DFT results

[r2SCAN+D3(BJ)-ATM] Na3InI3Cl3 (P1) (remark: doubtful: the cell and its end members may not have kept one structure): formation energy referenced to the R-3 phases of Na₃InCl₆ and Na₃InI₆ = 17.48 meV/atom